Computed values

m-hafnium oxide, substitutional C on the O site next to substitutional Mg on the Hf site, charge 0, spin 1, on the O site with 3 Hf at a mean 2.08 Å, about C1 symmetry, nucleus: Mg with 6 O at 1.99 to 2.31 Å and 1 C at 2.36 Å, part of the defect, 2.36 Å from the atom with the most spin | HSE06 (remark: the ground state is unsure; the isotropic part lacks core polarization) | isotropic part of the ²⁵Mg hyperfine tensor 0.86 MHz | b(²⁵Mg) = (A∥ − a)/2 -0.36 MHz
a 5-atom Co cluster on TiN(111), with a full layer of NH in the places of the next N, lowest form found, unreacted with the surface | RPBE (remark: the same calculation in r2SCAN+rVV10 missed its lab check; the intact adatom is only metastable; rests on an intact structure that is metastable against reacting with the surface; an idealized termination) | average adatom–adatom binding energy per atom of the cluster, isolated-adatom reference (positive = attractive) 0.19 eV | detachment energy of one atom to an isolated adatom -0.80 eV
amorphous multicomponent oxide with In, Ga and Zn cations in a mole ratio of 1:3:6, O atom (bonded to 1 Ga and 3 Zn; 3.67 Å from the defect) at an O vacancy (charge +2; the missing O was bonded to 1 In and 3 Zn; nearest metals Zn at 2.2 Å, Zn at 2.2 Å, Zn at 2.3 Å, In at 2.4 Å and Zn at 3.0 Å) | r²SCAN (remark: not checked against measurements; a learned potential made the glass; includes a lasting rearrangement of the glass; without the cell's charged background, about 0.2 eV higher per unit of positive charge; with the core hole its sign may differ) | O 1s binding energy shift in the initial-state approximation, relative to the O mean in the pristine film 0.51 eV | ΔEB(O 1s, initial state) with respect to the same site in the defect-free cell 0.04 eV
AlN(10-10) with 1 ML of NH₂ on Al and 1 ML of H on N (1 ML = one per top-layer atom of that element), C atom (in C5H5Mg; bonded to H, 2 C and Mg; one of 3 alike) of the adsorbed product of the step N-H* + MgCp2 → N-Mg(C5H5)* + CpH, at a coverage of 1.08/nm² | PBEsol ΔSCF on r²SCAN+rVV10 geometries (remark: not checked against measurements; the product may have lower forms) | C 1s BE shift from Cp2Mg vapor (reference atom: C bonded to H, 2 C and Mg) -1.53 eV
TiSi (Pnma), dissolved Rh, rich limits set by the pure elements or spontaneous vacancies, ignoring other compounds | optB86b-vdW on r²SCAN geometries (remark: the same calculation in r2SCAN missed its lab check) | Ti-rich equilibrium activation enthalpy of diffusion via V_Ti, with its most stable site as the zero of energy 7.92 eV | equilibrium activation energy for diffusion by the Ti vacancy mechanism, relative to its most stable site (Si-rich limit) 4.44 eV
bare (0001) β-Si₃N₄, C atom (in C12H9Co2O6; bonded to O and Co; C-O 1.14 Å, C-Co 1.77 Å; one of 3 alike) of reacted dicobalt hexacarbonyl tert-butylacetylene (split into C12H9Co2O6 (on N and Si) and H (on N)), at a coverage of 0.67/nm² | HSE06 ΔSCF on r²SCAN+rVV10 geometries (remark: its lab check passed, but had no case like this; the surface is metastable, as it has a lower form; other products may be lower; less sure, as electrons probably drifted into a level that the hole pulls down) | C 1s core-level binding energy (CLBE, from the surface's pre-adsorption vacuum level, aligned to one measured peak) 292.55 eV
amorphous In-Zn oxide (In:Zn = 1:1), O atom (bonded to 2 In and 2 Zn; 3.45 Å from the defect) at an O vacancy (charge +2; the missing O was bonded to 4 In; nearest metals In at 2.3 Å, In at 2.5 Å, In at 2.7 Å, In at 2.8 Å and Zn at 3.1 Å) | LAK on r²SCAN geometries (remark: such values missed their lab check; a learned potential made the glass; includes a lasting rearrangement of the glass) | electric quadrupole coupling constant C_Q of the O-17 nucleus 1.83 MHz
W–O bond cleavage in WO₂(OH)-OWO₂OH (a cluster model of WO₃) by HF₂⁻ in aqueous solution, 1 further explicit water, 1 mol/L etchant, metal-first pathway (the new group binds the metal first) | ωB97M-V/SMD//B3LYP-D4 (remark: this method missed its lab check; includes the metal's uptake of water; the metal may hold too few waters; with so few waters the separated reactants lie too high, so the etchant seems too reactive; forms with a further bridge, which can be much lower, were left out) | electronic energy of the reactant complex relative to the isolated reactants -84.5 kJ/mol | electronic energy of the first intermediate (bond intact, new non-water ligand on the metal) relative to the separated reactants -134.7 kJ/mol | ΔE_TS2 vs. isolated reactants, W-F formation + H transfer -99.0 kJ/mol | electronic energy of IM2 (uncleaved, with a new non-water group attached to the metal) relative to the sum of the isolated reactant energies -168.1 kJ/mol | third-step (W–O bond scission) transition-state electronic energy relative to the reactants at infinite separation -119.8 kJ/mol | ΔE_elec of the product complex vs. separated reactants -141.4 kJ/mol
GaP (gallium phosphide), phosphorus vacancies, q = +3 | r²SCAN + T-matrix (remark: not checked against measurements; the defect's scattering is probably a little low; a charged defect's resonance can depend on the cell's size; a lower structure may have been missed; this charge state may not be the stable one) | lowest-lying phonon scattering resonance frequency, phase-shift derived, sharp or broad 2.8 THz
TiN(001)/a-HfO₂/TiN(001) stack, interstitial N (2.2 Å into the amorphous HfO2 from the electrode's outer plane; nearest its centre are N at 0.0 Å, Hf at 2.1 Å and Ti at 2.1 Å) in a stack | PBEsol on r²SCAN geometries (remark: atoms' shifts narrowly missed their lab check; one small model of the interface; the stack has a lower, rebuilt form; includes a wider rearrangement of the stack) | initial-state ΔBE(O 1s) due to the defect (single atom, lower ΔBE of 2 site types 3.2 Å from defect center) -1.09 eV | initial-state O 1s core-level shift (CLS) in binding energy due to the defect for a single atom at 3.2 Å from its centre (higher in value of 2 inequivalent sites there) -0.62 eV | defect-induced initial-state Hf 4f core-level shift for one atom 3.2 Å from the defect center 0.03 eV
C diffusion along the coincidence interface of Cu(111) with bcc Ta(110), matched at 14:10 surface cells, rotated by 10.2°, Ta strained by 3.1% and -2.7% | r²SCAN (remark: this method missed its lab check; an idealized interface; may depend on the cell's width; the defect probably lies lower away from the interface) | relative stability of the C interstitial (energy above the lowest-energy C state there) 0.00 eV
a-SiC:H (42 at.% H, Si₄₀C₄₄H₆₀), reaction Si-C + HCl → Si-Cl + H-C of one molecule with one Si-C bond, bond length 1.92 Å (representative site), attacked Si bonded to 4 C, leaving C bonded to 2 H and 2 Si, angles to the bond 103°, 109° and 120°, prior to molecule arrival | r²SCAN+rVV10 (remark: the glass is a bond-switching model) | Bader atomic charge Q of the attacked silicon centre 2.67 e | AIM charge on the departing carbon atom -1.38 e
amorphous Ga-Zn oxide (Ga:Zn = 2:1), Ga atom (bonded to 4 O; 2.03 Å from the defect) at an O vacancy (charge +2; the missing O was bonded to 2 Ga and 1 Zn; nearest metals Ga at 1.9 Å, Ga at 2.0 Å, Zn at 2.0 Å, Zn at 3.2 Å and Ga at 3.3 Å) | HSE06 on r²SCAN geometries (remark: such values missed their lab check; a learned potential made the glass; includes a lasting rearrangement of the glass) | ⁷¹Ga C_Q -18.3 MHz
diamond-cubic Ge (Fd-3m), C on Ge's site next to N on Ge's site, net spin 1 μB at charge -2 and 0 μB at charge -3 | DD-r²SCAN (remark: it has rearranged away from the named sites; one charge is never the lowest (negative U); depends on the cell's size; such barriers missed their lab check, and real ones can be far lower) | classical electron-capture energy barrier from the crossing of the configuration-coordinate curves, initial charge -2 0.00 eV | Eb (Marcus), electron capture, q = -2 0.00 eV
amorphous multicomponent oxide with In, Ga and Zn cations in a mole ratio of 10:1:1, O atom (neighbours Ga at 1.92 Å (which has 4 O), In at 2.10 Å (6 O), In at 2.13 Å (5 O); 2.61 Å from the defect) at interstitial H (charge -1; as H on metal; nearest metals Ga at 1.6 Å, In at 2.9 Å, In at 3.1 Å, Zn at 3.2 Å and In at 3.3 Å) | r²SCAN (remark: not checked against measurements; a learned potential made the glass; the structure isn't a minimum in HSE06; usually not the lowest form at this charge; without the cell's charged background, about 0.2 eV higher per unit of positive charge; with the core hole its sign may differ) | O 1s binding energy shift in the initial-state approximation, relative to the O mean in the pristine film -0.12 eV | ΔEB(O 1s, initial state) with respect to the same site in the defect-free cell -0.51 eV
Mo2N (I41/amd), Zr on Mo's site | r²SCAN (remark: not checked against measurements; the host's order may not be its lowest; the perfect host can distort, which makes this less sure; the ideal crystal is unstable in this method; may not be converged with the cell's size) | defect formation energy of dissolved Zr, chemical potentials fixed by bulk Zr and bulk Mo -2.11 eV
GaN (gallium nitride), substitutional B on the Ga site next to a N-site vacancy, charge +1, C3v symmetry, atom: the defect's B, with 3 N as neighbours | r²SCAN | highest single-atom vibrational wavenumber with all other atoms frozen 804 cm⁻¹ | Einstein-oscillator wavenumber ν̃_E for one atom vibrating along its second-stiffest axis in an otherwise rigid lattice 791 cm⁻¹ | Einstein wavenumber along the softest principal axis (all other atoms fixed) 624 cm⁻¹
decomposition of surface-bound NH₂NH to surface-bound NHNH and hydrogen adatom on Ir(100) | harmonic transition-state theory on r²SCAN+rVV10//rev-vdW-DF2 (remark: the same calculation in rev-vdW-DF2 missed its lab check on barriers) | log10 of the forward rate coefficient in s⁻¹ at 200 °C 7.3 | log10 of the forward rate coefficient in s⁻¹ at 300 °C 8.4 | log10 of the forward rate coefficient in s⁻¹ at 400 °C 9.1 | 300 °C reverse rate constant per site at unit coverages, log10(k/s⁻¹) -1.2
ZrC (zirconium carbide) (Fm-3m), Co impurity, Δμi ≤ 0 and vacancy E_f ≥ 0 as the only bounds on the rich limits, no limits from other compounds | RPBE on r²SCAN geometries (remark: not checked against measurements) | Q_int (equilibrium, Zr-rich, from the most stable site) 2.23 eV | Q_int (equilibrium, C-rich, from the most stable site) 2.09 eV
indium gallium oxide (amorphous, 1 In per 1 Ga), O atom (bonded to 2 In and 1 Ga; to 2 In and 2 Ga without the defect; 2.75 Å from the defect) at an O vacancy holding one H (charge +1; as H on metal; the missing O was bonded to 3 In and 1 Ga; nearest metals In at 2.0 Å, In at 2.1 Å, Ga at 2.4 Å, In at 2.6 Å and In at 3.8 Å) | HSE06 on r²SCAN geometries (remark: such values missed their lab check; a learned potential made the glass) | electric quadrupole coupling constant C_Q of the O-17 nucleus 5.84 MHz
the reaction Al(acac)I2* → AlI2* + acac* on Al/Cu-terminated θ-CuAl2(101), acac: acetylacetonate | rev-vdW-DF2 (remark: this method missed its lab check; the path may rise further; only an estimate, as no saddle converged) | forward barrier Ea,fwd, referenced to the adsorbed reactant 0.19 eV | transition-state energy relative to the gas-phase reactant -0.97 eV
gaseous Pt(OH)(hfac)⁺, cation of: (hexafluoroacetylacetonato)(hydroxo)platinum | ωB97M-V//ωB97X-D3(BJ) | spin degeneracy of the electronic ground state 2
α-cristobalite SiO₂(101) surface with 4.9 single silanol groups per nm², band of the Si-O stretch of OH bonded to Mg and Si (3 modes per cell) at the reacting site after the step Mg-O-H* + HfCl4 → Mg-O-HfCl3* + HCl (earlier: MgCp2 binds at O-H and loses Cp as CpH, then H2O replaces the grafted group's Cp with OH, releasing CpH), lateral cell size 1.6 nm² | r²SCAN+rVV10 (remark: such values missed their lab check in r2SCAN+rVV10; the product may have lower forms) | ω_harm (intensity-weighted mean) 893 cm⁻¹ | harmonic frequency with H replaced by D 854 cm⁻¹
InGaZnO4 (R3m) with Pb on 25% of the Ga sites (3.1×10²¹ cm⁻³), crystal with Ga and Zn in separate layers, periodic array of neutral dopants, at the undoped r2SCAN lattice, no spin-orbit coupling | HSE06 on r²SCAN geometries (remark: not checked against measurements; unreliable, as the coarse k-mesh may polarize the carriers falsely; its carriers are neither clearly free nor bound) | VB edge exchange splitting (minority spin minus majority spin) 0.039 eV
zinc-blende Si₀.₅Ge₀.₅, Mn in an interstitial position, an ordered alloy, charge +2, spin 5/2, about Td symmetry, nucleus: Si with 4 Ge at 2.40 Å, 4.63 Å from the atom with the most spin, mean of 12 alike | HSE06 | Voronoi atomic spin population ρ 0.006 electrons | s-projected spin magnetization within the atom's PAW sphere 0.001 electrons | p-orbital spin population in the atom's PAW sphere 0.002 electrons
a single Ru adatom on one layer of pseudomorphic Ru on Pt(111) | transition-state theory on r²SCAN+rVV10 with PBEsol's prefactor (remark: not checked against measurements; the slab's magnetism may be an artefact; the added element's arrangement is assumed) | single-path hopping rate in the most favorable direction at 25 °C 6600 s⁻¹ | single-path hopping rate in the most favorable direction at 100 °C 370000 s⁻¹ | single-path hopping rate in the most favorable direction at 250 °C 3.7e+07 s⁻¹ | single-path hopping rate in the most favorable direction at 400 °C 4.6e+08 s⁻¹
oxidative addition of CH₃CH₂I at the Rh centre of Rh(Me-amd)(CO)₂ in the gas phase to yield Rh(Me-amd)(C₂H₅)I(CO)₂, Me-amd: N,N'-dimethylacetamidinate | ωB97X-D3(BJ) (remark: a species has a lower, rearranged form; the path may end in a higher isomer of the product) | molar reaction entropy ΔrS at T = 298 K and p = 1 bar -187.7 J/(mol K) | zero-point vibrational energy contribution to the heat of reaction 5.5 kJ/mol
4H-silicon carbide (P6₃mc), substitutional Os on the Si site, 4H polytype, charge +2, spin 1, on the quasi-cubic site of Si, about C3v symmetry, nucleus: Si with 4 C at 1.86 to 1.94 Å, 3.11 Å from the atom with the most spin, mean of 3 alike | HSE06 (remark: the isotropic part lacks core polarization) | ²⁹Si a_iso -19.8 MHz | b(²⁹Si) (A∥ = a + 2b) -2.97 MHz
short-circuited TiN(111)/Hf₀.₅Zr₀.₅O₂(001)/TiN(111) capacitor with a polar Pca2_1 film and Ti-terminated electrodes, 8 cation planes thick, ordered alloy, rock-salt TiN strained to fit the film, abrupt single-domain model, polarization counted from cubic fluorite, with Hf in place of all the outermost cations at its top interface, polarized away from the top interface | HSE06 band edges on the r²SCAN+rVV10 line-up (remark: this method missed its lab check; the film became distorted at an interface) | φBn at the interface where P points from the electrode into the film 1.26 eV | electron SBH at the interface on the head side of the polarization vector 0.81 eV | hole injection barrier at the electrode from which the polarization points away 4.48 eV | EF − EV at the interface that the polarisation points towards 4.93 eV
gallium zinc oxide (amorphous, 5 Ga per 1 Zn), Ga atom (neighbours O at 1.84, 1.85, 1.88 and 1.90 Å; nearest metal Ga at 3.08 Å; 4.25 Å from the defect) at an O vacancy holding one H (charge 0; as H on metal; the missing O was bonded to 2 Ga and 2 Zn; nearest metals Zn at 1.8 Å, Ga at 1.9 Å, Ga at 2.0 Å, Zn at 2.2 Å and Ga at 3.3 Å) | HSE06 on r²SCAN geometries (remark: a learned potential made the glass; it may ionize in a larger cell; this form is never the stable one in HSE06) | s-projected atomic spin population (PAW sphere) 0.005 electrons | p-orbital spin population in the atom's PAW sphere 0.003 electrons | l = 2 spin population in the atom's PAW augmentation sphere 0.001 electrons
Ge_2Si≡Ge• centre near the interface of SiO₂ on relaxed Si₀.₂₅Ge₀.₇₅(001), 0.5 Å into the Si0.25Ge0.75 from interface 2, total charge 0, reaction: Ge• + H2O → Ge-OH + H | HSE06 (remark: one path at one site in one model; the bonds that change differ from those named; the released atom ends up bonded, not free; may include a change elsewhere in the stack; not checked against measurements) | ETS relative to neutral DB + H₂O(g) 1.13 eV | final-state energy relative to the isolated neutral dangling bond and gas-phase H₂O 0.31 eV
reaction SiH₂(SiH₃)-SiH₃ + HF₂⁻ (Si-Si cleavage, aqueous, Si cluster model), 4 additional explicit water molecules, 1 M etchant, associative mechanism | ωB97M-V/C-PCM//B3LYP-D4 (remark: this method missed its lab check) | reactant-complex free energy at 25 °C, referenced to the free reactants 35.2 kJ/mol | Gibbs free energy of the first transition state (Si-F bond formation and 2 H transfers) relative to the separated reactants at 25 °C 65.4 kJ/mol | ΔG(separated reactants → intermediate adduct) at 25 °C 59.5 kJ/mol | TS2 free energy relative to the sum of the isolated reactants (Si-Si breaking, transfer of 2 H, T = 25 °C) 108.8 kJ/mol | ΔG of the product complex vs. separated reactants (25 °C) -59.9 kJ/mol